Calculated properties

1. Cl-substituted β-Si3N4(0001) (rearranged, initially clean, 2.7 N replaced per nm², 3 Cl per replaced N), periodic surface cell, 1.50 nm² in area: r2SCAN+rVV10 (remark: a rebuilt layer, which a real surface needn't reach) avg. Bader partial charge prior to modification, surface Si binding 1 added Cl 3.10 e, mean Bader charge of surface Si bonded to 1 added Cl, after modification 3.17 e, initial mean bond distance to back-bonded N neighbors, intact bonds, for surface Si that takes up 1 added Cl 1.772 angstrom, final mean length of surviving Si–N back bonds at surface Si coordinated by 1 added Cl 1.722 angstrom
2. CH4 at the H-terminated 4H-SiC(0001) surface, one H atom per topmost Si, 1.02 intact molecules per nm²: r2SCAN+rVV10 closest nonbonded contact between adsorbate C and surface H 3.18 angstrom, largest C-H bond length change upon adsorption 0.001 angstrom
3. amorphous SiO2 with 4.1 F per nm², ligand transfer F* + Al(CH3)3 → CH3* + AlF(CH3)2, which hands CH3 to a top Si atom (originally bonded to 3 O and 1 F), 1.45 nm² cell: r2SCAN+rVV10 (remark: one patch of a glass that a learned potential made) interatomic C-Si distance in the activated complex (bond made by the reaction) 2.16 angstrom, interatomic Al-F distance in the activated complex (bond made by the reaction) 1.84 angstrom, Al-C separation at the saddle point (bond broken in the reaction) 2.13 angstrom, F-Si separation at the saddle point (bond broken in the reaction) 1.73 angstrom, lower bound on the magnitude of the transition-state imaginary frequency 56 cm-1
4. gallium nitride (GaN), La substituting for Ga (La_Ga), neutral charge state, defect density 1×10²⁰ cm⁻³: HSE06 (partly with r2SCAN force constants) + T-matrix and Boltzmann transport (remark: the same calculation in r2SCAN missed its lab check; from a small supercell, whose images affect the defect strongly) phonon thermal conductivity normal to the c-axis at 300 K 93.8 W m-1 K-1, c-axis lattice thermal conductivity κ_L at 300 K 89.6 W m-1 K-1